{"compound": "baddeleyite-type TiO2", "space_group": "P21/c", "system": "(010) surface, 4.9 Å film", "method": "DFT (PBEsol)", "average distance from each atom to its closest neighbor [angstrom]": 1.807, "z_max − z_min of the slab's atomic positions [angstrom]": 4.381, "shortest interatomic distance [angstrom]": 1.779}
{"compound": "BaSbO2Cl", "space_group": "Cmcm", "system": "(100) surface, 5.8 Å film", "method": "HSE06 hybrid DFT", "average distance from each atom to its closest neighbor [angstrom]": 2.354, "z_max − z_min of the slab's atomic positions [angstrom]": 9.921, "shortest interatomic distance [angstrom]": 1.961}
{"compound": "(010)-oriented monoclinic Sc6SbSe5 surface", "space_group": "No. 12", "system": "thickness t = 5.8 Å", "method": "r2SCAN meta-GGA", "average distance from each atom to its closest neighbor [angstrom]": 2.667, "z_max − z_min of the slab's atomic positions [angstrom]": 4.012, "shortest interatomic distance [angstrom]": 2.549}
{"compound": "(010)-oriented orthorhombic ZnAg2Sc surface", "space_group": "No. 63", "system": "thickness t = 10.2 Å", "method": "r2SCAN meta-GGA", "average distance from each atom to its closest neighbor [angstrom]": 2.748, "z_max − z_min of the slab's atomic positions [angstrom]": 8.081, "shortest interatomic distance [angstrom]": 2.693}
{"compound": "(100)-oriented monoclinic CoCuBaF6 surface", "space_group": "No. 5", "system": "thickness t = 11.2 Å", "method": "DFT (PBEsol)", "average distance from each atom to its closest neighbor [angstrom]": 1.989, "z_max − z_min of the slab's atomic positions [angstrom]": 10.40, "shortest interatomic distance [angstrom]": 1.853}
{"compound": "(101)-oriented tetragonal Al4Mo2Sc surface", "space_group": "No. 139", "system": "thickness t = 8.2 Å", "method": "r2SCAN meta-GGA", "average distance from each atom to its closest neighbor [angstrom]": 2.615, "z_max − z_min of the slab's atomic positions [angstrom]": 6.683, "shortest interatomic distance [angstrom]": 2.432}
{"compound": "(001)-oriented monoclinic chromium tetraphosphide surface", "space_group": "No. 15", "system": "thickness t = 10.6 Å", "method": "DFT (PBEsol)", "average distance from each atom to its closest neighbor [angstrom]": 2.209, "z_max − z_min of the slab's atomic positions [angstrom]": 8.983, "shortest interatomic distance [angstrom]": 2.193}
{"compound": "Sc4Ga2O", "system": "(100) film, about 8 Å thick (on the ordered crystal's own axes), with Lu for the outermost Sc", "method": "DFT (PBEsol)", "average distance from each atom to its closest neighbor [angstrom]": 2.403, "thickness t measured between outermost atomic centres [angstrom]": 7.071, "substituent–host nearest-neighbor distance in the film [angstrom]": 2.121}
{"compound": "(101)-oriented tetragonal Sn2ZnGd surface", "space_group": "No. 129", "system": "thickness t = 11.9 Å", "method": "DFT (PBEsol)", "average distance from each atom to its closest neighbor [angstrom]": 2.878, "z_max − z_min of the slab's atomic positions [angstrom]": 11.30, "shortest interatomic distance [angstrom]": 2.603}
{"compound": "(11-20)-oriented rhombohedral CuNiF6 surface", "space_group": "No. 148", "system": "thickness t = 4.9 Å", "method": "r2SCAN meta-GGA", "average distance from each atom to its closest neighbor [angstrom]": 1.753, "z_max − z_min of the slab's atomic positions [angstrom]": 5.522, "shortest interatomic distance [angstrom]": 1.708}
{"compound": "(100)-oriented tetragonal SnCd4Se5 surface", "space_group": "No. 139", "system": "thickness t = 8.0 Å", "method": "r2SCAN meta-GGA", "average distance from each atom to its closest neighbor [angstrom]": 2.639, "z_max − z_min of the slab's atomic positions [angstrom]": 8.247, "shortest interatomic distance [angstrom]": 2.559}
{"compound": "(100)-oriented orthorhombic CuLuO3 surface", "space_group": "No. 62", "system": "thickness t = 6.1 Å", "method": "HSE06 hybrid DFT", "average distance from each atom to its closest neighbor [angstrom]": 1.883, "z_max − z_min of the slab's atomic positions [angstrom]": 4.811, "shortest interatomic distance [angstrom]": 1.799}
{"compound": "Mg2Pd4Sn3", "space_group": "C2/m", "system": "(001) surface, 9.1 Å film", "method": "r2SCAN meta-GGA", "average distance from each atom to its closest neighbor [angstrom]": 2.752, "z_max − z_min of the slab's atomic positions [angstrom]": 7.465, "shortest interatomic distance [angstrom]": 2.701}
{"compound": "(110)-oriented tetragonal Ni2Fe surface", "space_group": "No. 139", "system": "thickness t = 7.0 Å", "method": "DFT (PBEsol)", "average distance from each atom to its closest neighbor [angstrom]": 2.422, "z_max − z_min of the slab's atomic positions [angstrom]": 5.268, "shortest interatomic distance [angstrom]": 2.415}
{"compound": "(100)-oriented tetragonal Ir2Nb2Mg surface", "space_group": "No. 127", "system": "thickness t = 7.6 Å", "method": "r2SCAN meta-GGA", "average distance from each atom to its closest neighbor [angstrom]": 2.674, "z_max − z_min of the slab's atomic positions [angstrom]": 6.222, "shortest interatomic distance [angstrom]": 2.609}
{"compound": "(100)-oriented tetragonal InPdZr6 surface", "space_group": "No. 139", "system": "thickness t = 4.4 Å", "method": "r2SCAN meta-GGA", "average distance from each atom to its closest neighbor [angstrom]": 2.859, "z_max − z_min of the slab's atomic positions [angstrom]": 3.284, "shortest interatomic distance [angstrom]": 2.679}
{"compound": "(010)-oriented monoclinic Zr2Hf5N2 surface", "space_group": "No. 12", "system": "thickness t = 6.6 Å", "method": "r2SCAN meta-GGA", "average distance from each atom to its closest neighbor [angstrom]": 2.208, "z_max − z_min of the slab's atomic positions [angstrom]": 4.803, "shortest interatomic distance [angstrom]": 2.083}
{"compound": "(10-10)-oriented rhombohedral PdCoRh2Sc4 surface", "space_group": "No. 166", "system": "thickness t = 5.2 Å", "method": "r2SCAN meta-GGA", "average distance from each atom to its closest neighbor [angstrom]": 2.563, "z_max − z_min of the slab's atomic positions [angstrom]": 3.874, "shortest interatomic distance [angstrom]": 2.468}
{"compound": "(100)-oriented tetragonal La4SrTe5 surface", "space_group": "No. 139", "system": "thickness t = 4.5 Å", "method": "r2SCAN meta-GGA", "average distance from each atom to its closest neighbor [angstrom]": 3.118, "z_max − z_min of the slab's atomic positions [angstrom]": 3.136, "shortest interatomic distance [angstrom]": 3.108}
{"compound": "CaCo2SiP", "space_group": "I4mm", "system": "(100) surface, 5.7 Å film", "method": "r2SCAN meta-GGA", "average distance from each atom to its closest neighbor [angstrom]": 2.321, "z_max − z_min of the slab's atomic positions [angstrom]": 4.241, "shortest interatomic distance [angstrom]": 2.114}
{"compound": "delafossite ScAgO2", "space_group": "R-3m", "system": "(11-20) surface, 4.8 Å film", "method": "HSE06 hybrid DFT", "average distance from each atom to its closest neighbor [angstrom]": 2.018, "z_max − z_min of the slab's atomic positions [angstrom]": 3.123, "shortest interatomic distance [angstrom]": 1.977}
{"compound": "(110)-oriented tetragonal ordered CaSnAs0.5P0.5 surface", "space_group": "No. 99", "system": "thickness t = 5.9 Å", "method": "r2SCAN meta-GGA", "average distance from each atom to its closest neighbor [angstrom]": 2.627, "z_max − z_min of the slab's atomic positions [angstrom]": 3.225, "shortest interatomic distance [angstrom]": 2.464}
{"compound": "(110)-oriented tetragonal Ru3Nb2Ti surface", "space_group": "No. 123", "system": "thickness t = 6.4 Å", "method": "r2SCAN meta-GGA", "average distance from each atom to its closest neighbor [angstrom]": 2.646, "z_max − z_min of the slab's atomic positions [angstrom]": 4.601, "shortest interatomic distance [angstrom]": 2.574}
{"compound": "Cd2OSe", "space_group": "Cmc21", "system": "(100) surface, 9.3 Å film", "method": "r2SCAN meta-GGA", "average distance from each atom to its closest neighbor [angstrom]": 2.255, "z_max − z_min of the slab's atomic positions [angstrom]": 8.132, "shortest interatomic distance [angstrom]": 2.011}